Calculated properties

Compound, Symmetry, Case, Theory, Remark, ΔE for site exchange of a nearby atom pair [eV]
C8H8CdN6S2, "P21/c, #14", "N_S–S_N double antisite, charge: 0", r2SCAN+rVV10, -, 0.51
higher manganese silicide Mn4Si7, -, "Mn_Si–Si_Mn double antisite, charge: 0", r²SCAN, -, 4.07
SrY2Si3O10, P21/m, "Sr and Y on each other's sites, charge: 0", r²SCAN, -, 1.55
Ba3Sc2O6, "I4/mmm, #139", "Ba_Sc–Sc_Ba double antisite, charge: 0", r²SCAN, -, 2.99
Mn2Ga2Si, "P-3m1, #164", "Ga_Si–Si_Ga double antisite, charge: 0", r²SCAN, -, 0.17
Ag2MgSnS4, "I-4, #82", "Ag_Mg–Mg_Ag double antisite, charge: 0", r²SCAN, -, 0.37
post-aragonite BaCO3, -, "C_O–O_C double antisite, charge: 0", r²SCAN, -, 9.71
rosiaite-type CaSb2O6, -, "Ca_Sb–Sb_Ca double antisite, charge: 0", r²SCAN, -, 6.63
AgZn2AlTe4, "I-42m, #121", "Ag_Zn–Zn_Ag double antisite, charge: 0", r2SCAN+rVV10, -, 0.27
L12 Ni3Ge, -, "Ge_Ni–Ni_Ge double antisite, charge: 0", r²SCAN, -, 1.72
Y2MgGe2, "P4/mbm, #127", "Mg_Y–Y_Mg double antisite, charge: 0", r²SCAN, -, 2.03
Co23B6, "Fm-3m, #225", "B_Co–Co_B double antisite, charge: 0", r²SCAN, "ends as another defect, in which an exchanged atom lies far from the site that it was given", 1.26
tetragonal Mo5Si3, "I4/mcm, #140", "Mo_Si–Si_Mo double antisite, charge: 0", r²SCAN, -, 2.45
Y3Rh3Ga8, "Immm, #71", "Ga_Rh–Rh_Ga double antisite, charge: 0", r²SCAN, -, 0.39
laitakarite (Bi4Se3), "R-3m, #166", "Bi_Se–Se_Bi double antisite, charge: 0", r2SCAN+rVV10, -, 0.05
alpha-V2O5, Pmmn, "O and V on each other's sites, charge: 0", r2SCAN+rVV10, "ends as another defect, in which an exchanged atom lies far from the site that it was given", 5.60
Zr5CuSn3, "P63/mcm, #193", "Cu_Sn–Sn_Cu double antisite, charge: 0", r²SCAN, -, 1.47
arsenopyrite-type RuSbTe, -, "Sb_Te–Te_Sb double antisite, charge: 0", r²SCAN, -, 0.02
Ti8GeSi7, "P-1, #2", "Ge_Si–Si_Ge double antisite, charge: 0", r²SCAN, -, -0.01
C12H8CdN8S2, "P-1, #2", "N_S–S_N double antisite, charge: 0", r2SCAN+rVV10, "ends as another defect, in which an exchanged atom lies far from the site that it was given", 0.48
RbCu4Se3, "P4/mmm, #123", "Cu_Rb–Rb_Cu double antisite, charge: 0", r²SCAN, "ends as another defect, in which an exchanged atom lies far from the site that it was given", 1.93
Ta2Te, "P4/nmm, #129", "Ta_Te–Te_Ta double antisite, charge: 0", r2SCAN+rVV10, -, 3.69
SrNiIn4, "Cmcm, #63", "In_Ni–Ni_In double antisite, charge: 0", r²SCAN, -, 1.49
C34H18O20Sr5, P-1, "C and O on each other's sites, charge: 0", r2SCAN+rVV10, "ends as another defect, in which an exchanged atom lies far from the site that it was given", 3.00